{"compound": "hydroxylated monoclinic HfO2(001), with 7.6 bridging OH per nm²", "system": "F atom (bonded to Mo; F-Mo 1.85 Å; one of 3 alike) of intact adsorbed MoF6, coverage 0.95 per nm²", "method": "r2SCAN+rVV10", "remark": "at best metastable, as a reacted form is lower", "vertical position with respect to the top non-H surface atom prior to adsorption [Å]": 3.4}